First-principles data

formula & space group & system & functional & remark & result & experiment \\
\hline
Ga$_2$Cu$_2$YLa & P$\bar{3}$m1, no. 164 & - & HSE & - & cell volume per atom 21.1 A^3/atom & - \\
Cd2Sn2BiAs3 & C2 & - & SOGGA & - & bulk modulus 47 GPa & - \\
Ba$_3$SeTe$_2$ & Immm, no. 71 & - & DD-PBE0 & - & calculated energy band gap 2.73 eV & - \\
β-beryllium oxide & - & (110) plane strained biaxially by +2% & MGGAC & - & calculated energy band gap 8.13 eV & unstrained BeO (P63mc): band gap 10.5 eV (300 K, average over anisotropy) \\
AlInLi$_2$Se$_4$ & I$\bar{4}$, no. 82 & - & vdW-DF3-opt2 & - & conduction-band effective mass 0.25 m₀ & - \\
Al$_3$Ir$_2$La & P6/mmm, no. 191 & - & vdW-DF3-opt1 & - & cell volume per atom 17.9 A^3/atom & - \\
Ir$_2$TaTi & Pm, no. 6 & - & GGA-PBEsol & - & calculated energy band gap 0.00 eV & - \\
SnAl$_3$Co$_4$ & P4/mmm, no. 123 & - & MACE-MPA-0 (machine-learned potential) & without LO-TO splitting & highest phonon wavenumber at q = 0 (without LO–TO splitting) 357 cm^-1 & - \\